{"formula": "Ga3Co2Ni", "sg": "P4/mmm, no. 123", "xc": "r2SCAN", "bulk modulus [GPa]": 192}
{"formula": "AlAg2Co3", "sg": "C2/m, no. 12", "xc": "PBEsol", "bulk modulus [GPa]": 156}
{"formula": "AlGa3In2P6", "sg": "P-4m2, no. 115", "xc": "PET-MAD-S 1.6 (machine-learned potential)", "bulk modulus [GPa]": 74}
{"formula": "Ga2Ir6YGd3", "sg": "R3m, no. 160", "xc": "SevenNet-l3i5 (machine-learned potential)", "bulk modulus [GPa]": 166}
{"formula": "LaRhH6", "sg": "R-3m", "xc": "LDA", "bulk modulus [GPa]": 77}
{"formula": "Al2Ga2InSb5", "sg": "Imm2, no. 44", "xc": "PET-OMAD-S (machine-learned potential)", "bulk modulus [GPa]": 48}
{"formula": "BiAg5Ba2Se6", "sg": "C2/m, no. 12", "xc": "PBEsol", "bulk modulus [GPa]": 52}
{"formula": "Al2W2Nb3Ti", "sg": "I4mm, no. 107", "xc": "PET-OMAD-S (machine-learned potential)", "bulk modulus [GPa]": 165}